First-principles data

| Compound | Symmetry | Case | Theory | Remark | Result |
|---|---|---|---|---|---|
| GaAl2P3 | C2221 | (110) surface, 10.4 Å film | LDA | - | valence band maximum below the vacuum level 5.7 eV |
| Ti4AlC2S | P-6m2 | - | LDA | doubtful: it includes the strain energy of another functional's geometry | heat of formation -1.1 eV/atom |
| double perovskite MgLa₂GeO₆ | - | Ge-site Ni, 1 of 4 replaced | r2SCAN | - | cell parameter a 5.508 Å; length of lattice vector c 13.30 Å; average distance from the dopant site to its 6 nearest neighbors 1.871 Å; change in cell volume per atom -0.742 % |
| Hf3Ta2NbN6 | P3m1 | neutral Nb-on-Hf antisite (site 2 of 3), 48-atom cell, from the pure elements | r2SCAN | - | formation energy E_f 1.0 eV |